DFT results

When monoclinic IrCuSi2 in P2_1/m is calculated with r²SCAN, the energy of formation is -0.36 eV per atom.
We ran r²SCAN+rVV10 on orthorhombic Hg2PoTe in Cmmm and found that its energy of formation is -0.03 eV per atom.
We ran r²SCAN on orthorhombic Ti2VFe3Ge3 in Pnma and found that its energy of formation is -0.40 eV per atom.
When GeTeSe in Pmmn is calculated with r²SCAN+rVV10, the energy of formation is -0.10 eV per atom.
We ran r²SCAN+rVV10 on tetragonal CuPtSe2 in P4_2/mmc and found that its energy of formation is -0.25 eV per atom.
We ran r²SCAN+rVV10 on triclinic Y2CoSe2F4 in P-1 and found that its energy of formation is -3.10 eV per atom.
We ran r²SCAN on triclinic La3MoO6 in P-1 and found that its energy of formation is -3.11 eV per atom.
We ran r²SCAN on cubic HfMo in Pm-3m (without spin polarization) and found that its energy of formation is 0.06 eV per atom.
We ran HSEsol on germanium-III and found that its energy of formation is 0.15 eV per atom.
When cubic FeBe3 in Pm-3m (without spin polarization) is calculated with r²SCAN, the energy of formation is -0.01 eV per atom.
When cubic CuVF3 in F-43m is calculated with r²SCAN+U, the energy of formation is -2.25 eV per atom.
We ran r²SCAN+rVV10 on trigonal BiNbO5 in P3_1 and found that its energy of formation is -1.89 eV per atom.
When triclinic Ca5MgFe4(CO2)2(CO3)12 in P-1 is calculated with r²SCAN+U, the energy of formation is -1.97 eV per atom.
We ran r²SCAN on cubic Rh3B7O13Br in F-43c and found that its energy of formation is -2.00 eV per atom.
When BaNiN in Pnma is calculated with PBEsol, the energy of formation is -0.52 eV per atom.
We ran r²SCAN+rVV10 on Cs2MgTe2 in Ibam and found that its energy of formation is -1.29 eV per atom.